Co1 Fe1 Ni3 [Cm, No. 8] by r²SCAN -> total magnetic moment per atom 1.3 Bohr magnetons per atom
tetragonal perovskite SRO [I4/mcm, No. 140], (110) in-plane biaxial strain of -0.5% by WC -> total magnetic moment per atom 0.3 Bohr magnetons per atom; vs lab value: unstrained SrRuO3 (orthorhombic perovskite, Pnma): saturation moment per atom = 0.28 μB
As2 Fe1 Ir1 Rb1 [I-4m2, No. 119] by HSEsol (remark: doubtful: it relaxed to a cell whose proportions differ from the given one's by over 8%) -> total magnetic moment per atom 0.5 Bohr magnetons per atom
Fe1 Hg1 Pt2 [P4/mmm, No. 123] by GGA-PBEsol -> total magnetic moment per atom 0.9 Bohr magnetons per atom